Simulation summary

[ωB97M-V/SMD//B3LYP-D4] hydrolysis of the Si–N bond in the silicon nitride cluster model Si(NHSiH3)2(OH)-NHSiH3 by water in aqueous solution, 3 additional explicit water molecules, pure water, direct pathway without an adduct (remark: this method missed its lab check): ΔEel(separated reactants → reactant complex) = -36.9 kJ/mol, electronic energy of the transition state relative to the separated reactants (Si-O forms, Si-N breaks and 3 H transfers) = 45.7 kJ/mol, electronic energy ΔE of the product complex referenced to the free reactants = -67.1 kJ/mol
[ωB97M-V/SMD//B3LYP-D4] the aqueous cleavage of the Si-O bond of Si(OSiH3)2(OH)-OSiH3 (a cluster model of SiO2) by water (helped by HF), 3 further explicit waters, etchant at 1 mol/L, associative path (remark: this method missed its lab check): ΔEel(separated reactants → reactant complex) = -39.6 kJ/mol, electronic energy of the Si–O bond-forming first transition state with respect to the separated reactants = -9.9 kJ/mol, electronic energy ΔE of the addition intermediate referenced to the free reactants = -15.1 kJ/mol, electronic energy of transition state 2, where the silicon–oxygen bond breaks and 2 hydrogen transfers occur, relative to infinitely separated reactants = 19.7 kJ/mol, electronic energy ΔE of the product complex referenced to the free reactants = -25.5 kJ/mol
[ωB97M-V/SMD//B3LYP-D4] Si–O bond cleavage in Si(OH)3-OSi(OH)F2 (a cluster model of SiO2) by HF together with H3O⁺ in aqueous solution, microsolvated by 3 additional H2O, c(preassociated etchant) = 1 mol/L, associative path (remark: this method missed its lab check): ΔEel(separated reactants → reactant complex) = -54.0 kJ/mol, ΔE_elec of TS1 (Si–F formation, 2 H transfers) vs. separated reactants = -23.4 kJ/mol, electronic energy of formation of the first intermediate (adduct) from the isolated reactants = -76.1 kJ/mol, electronic energy of the hydrogen-transfer transition state (TS2) referenced to the infinitely separated reactants = -58.0 kJ/mol, ΔE_elec of INT2 (adduct) vs. separated reactants = -57.3 kJ/mol, relative electronic energy of TS3 (Si–O scission with H transfer, separated reactants = 0) = -41.8 kJ/mol
[ωB97M-V/SMD//B3LYP-D4] reaction of HF with Ga(OH)2(H2O)–PH2 (model compound for GaP) that cleaves the Ga–P linkage in aqueous solution, plus 6 explicit H2O, etchant conc. 1 M, route beginning with attachment of the incoming group to the metal (remark: this method missed its lab check; includes the metal's uptake of water; the metal may hold too few waters): ΔEel(separated reactants → reactant complex) = -96.8 kJ/mol, electronic energy of the Ga–F bond-forming first transition state with respect to the separated reactants = -65.2 kJ/mol, first-intermediate electronic energy (after the metal binds a new group other than water, before bond cleavage) referenced to the reactants at infinite separation = -108.0 kJ/mol, electronic energy of TS2 (2 H transfers) relative to the separated reactants = -27.7 kJ/mol, relative electronic energy of intermediate 2 with the bond uncleaved and a new ligand other than water at the metal center (separated reactants = 0) = -89.3 kJ/mol, ΔEel of the Ga–P bond-breaking transition state TS3 vs. separated reactants = -90.1 kJ/mol
[ωB97M-V/SMD//B3LYP-D4] aqueous-phase Si–H scission of SiHF2-H by the HF2⁻ ion, 3 added explicit waters, c(etchant) = 1 mol/L, along the associative path (remark: this method missed its lab check): ΔEel(separated reactants → reactant complex) = -18.3 kJ/mol, electronic energy of formation of the first intermediate (adduct) from the isolated reactants = -69.1 kJ/mol, electronic energy of the second transition state relative to the separated reactants (Si-F forms and H transfer) = -42.3 kJ/mol, ΔE_elec of INT2 (adduct) vs. separated reactants = -50.3 kJ/mol, electronic energy of the third transition state relative to the separated reactants (Si-H breaks and H transfer) = -33.5 kJ/mol, electronic energy ΔE of the product complex referenced to the free reactants = -154.9 kJ/mol
[ωB97M-V/SMD//B3LYP-D4] the aqueous cleavage of the Si-N bond of Si(NHSiH3)(OH)2-NHSiH3 (a cluster model of silicon nitride) by HF, 3 further explicit waters, etchant at 1 mol/L, associative path (remark: this method missed its lab check): ΔEel(separated reactants → reactant complex) = -30.9 kJ/mol, electronic energy of the Si–F bond-forming first transition state with respect to the separated reactants = -15.3 kJ/mol, electronic energy of formation of the first intermediate (adduct) from the isolated reactants = -82.7 kJ/mol, ΔE_elec of INT2 (adduct) vs. separated reactants = -83.3 kJ/mol, electronic energy change from the isolated reactants to transition state 2 (Si-N bond dissociation) = -66.9 kJ/mol, electronic energy ΔE of the product complex referenced to the free reactants = -87.2 kJ/mol
[ωB97M-V/SMD//B3LYP-D4] HF2⁻ attack on the germanium model cluster GeH(GeH3)(OH)-H in water with cleavage of the Ge–H bond, reactants plus 3 explicit H2O, etchant conc. 1 M, direct non-adduct route (remark: this method missed its lab check): ΔEel(separated reactants → reactant complex) = -35.0 kJ/mol, electronic energy of the transition state relative to the separated reactants (Ge-F forms, Ge-H breaks and H transfer) = 60.5 kJ/mol, electronic energy ΔE of the product complex referenced to the free reactants = -51.8 kJ/mol
[ωB97M-V/SMD//B3LYP-D4] Si-Si bond cleavage in SiH2(OH)-SiH2SiH3 (a cluster model of silicon) by HF in aqueous solution, 3 added explicit waters, c(etchant) = 1 mol/L, along the associative path (remark: this method missed its lab check): ΔEel(separated reactants → reactant complex) = -31.3 kJ/mol, electronic energy ΔE of transition state 1 (hydrogen transfer and Si–F bond formation) referenced to the free reactants = -3.2 kJ/mol, electronic energy of formation of the first intermediate (adduct) from the isolated reactants = -12.6 kJ/mol, ΔE‡_elec (separated reactants → TS2, Si–Si bond rupture) = 23.9 kJ/mol, electronic energy of the second intermediate (bond cleaved, new group on the central atom) relative to the separated reactants = 6.9 kJ/mol, electronic energy of the hydrogen-transfer transition state (TS3) referenced to the infinitely separated reactants = 10.1 kJ/mol
[ωB97M-V/SMD//B3LYP-D4] aqueous-phase H3PO4 attack cleaving the Sn–N linkage of the Sn(OH)3-NHSn(OH)3 cluster representing an oxidized tin nitride surface, plus 3 explicit H2O, etchant conc. 1 M, route beginning with attachment of the incoming group to the metal (remark: this method missed its lab check; includes the metal's uptake of water; the metal may hold too few waters; forms with a further bridge, which can be much lower, were left out): ΔEel(separated reactants → reactant complex) = -159.1 kJ/mol, electronic energy of the Sn–O bond-forming first transition state with respect to the separated reactants = -159.0 kJ/mol, electronic energy of the intermediate (bond intact, new non-water ligand on the metal) relative to separated reactants = -221.4 kJ/mol, electronic energy ΔE of the product complex referenced to the free reactants = -187.8 kJ/mol
[ωB97M-V/SMD//B3LYP-D4] aqueous Ge(GeH3)2(OH)–H + F⁻ reaction (Ge–H scission, cluster model of germanium), reactants plus 3 explicit H2O, etchant conc. 1 M, direct non-adduct route (remark: this method missed its lab check): ΔEel(separated reactants → reactant complex) = -42.5 kJ/mol, Eel(INT, bond broken, new group on the center) − Eel(separated reactants) = 81.3 kJ/mol, electronic energy of the hydrogen-transfer transition state (TS2) referenced to the infinitely separated reactants = 89.2 kJ/mol, electronic energy ΔE of the product complex referenced to the free reactants = 5.4 kJ/mol
[ωB97M-V/SMD//B3LYP-D4] reaction of H3PO4 with Al(OH)2(H2O)–NHAl(OH)2(H2O) (model compound for AlN) that cleaves the Al–N linkage in aqueous solution, plus 3 explicit H2O, etchant conc. 1 M, route beginning with attachment of the incoming group to the metal (remark: this method missed its lab check; includes the metal's uptake of water; the metal may hold too few waters; forms with a further bridge, which can be much lower, were left out): ΔEel(separated reactants → reactant complex) = -95.0 kJ/mol, electronic energy of the Al–O bond-forming first transition state with respect to the separated reactants = -88.4 kJ/mol, electronic energy of the intermediate (bond intact, new non-water ligand on the metal) relative to separated reactants = -149.1 kJ/mol, electronic energy change from the isolated reactants to transition state 2 (Al-N bond dissociation) = -74.4 kJ/mol, electronic energy ΔE of the product complex referenced to the free reactants = -169.5 kJ/mol
[ωB97M-V/SMD//B3LYP-D4] aqueous oxidation of the Si-H bond of SiH(SiH3)2-H (a cluster model of silicon) by H2O2 with HF, 3 extra explicit H2O, preassociated etchant at 1 mol/L, concerted oxidation (remark: this method missed its lab check): ΔEel(separated reactants → reactant complex) = -17.9 kJ/mol, electronic energy ΔE of the product complex referenced to the free reactants = -442.3 kJ/mol